monoclinic BeZn5SSe5 [No. 6] was studied in DFT (LDA) (remark: doubtful: it includes the strain energy of another functional's geometry), where its formation energy from the elements equals -0.7 eV per atom.
tetragonal LuRuIn5 [No. 123] (on the lattice of LaRuIn5) was studied in DFT-r2SCAN, where its mean nearest-neighbour (NN) spacing equals 2.939 angstrom and its mean bond length between the Lu site and its 12 nearest neighbours equals 3.318 angstrom.
monoclinic PbSnSTe [No. 12] was studied in HISS (remark: doubtful), where its harmonic mean of the directional hole effective masses equals 0.094 m_0.
Within DFT-r2SCAN, tetragonal CaCuPtSi2 [No. 119] (-1.2% biaxial strain in the (001) plane) is found to have a cell length a of 4.064 angstrom, a cell length c of 9.999 angstrom, a calculated density of 7.137 g cm⁻³, a mean nearest-neighbour (NN) spacing of 2.545 angstrom, a shortest Si nearest-neighbour distance of 2.391 angstrom and a distance from silicon to the furthest atom in its first coordination sphere of 2.415 angstrom.
cubic TaMn4Pt [No. 216] was studied in DFT-PBEsol (remark: without LO-TO splitting), where its highest Γ-point phonon frequency equals 354 cm^-1.
Within PET-MAD-S 1.6 (machine-learned potential), tetragonal Nb4Mn [No. 87] (+1% biaxial strain in the (001) plane) is found to have a V/N of 17 Å3/atom.
PdInAu2Sn2 [R3m] was studied in MACE-MPA-0 (machine-learned potential), where its formation energy from the elements equals -0.2 eV per atom.
Within SevenNet-0 (machine-learned potential), cubic VMn3 [No. 221] is found to have an isotropic aggregate VP of 5.944 km/s, a transverse acoustic velocity vT in polycrystalline form of 1.322 km/s and a Debye temperature from elastic constants of 200.3 K.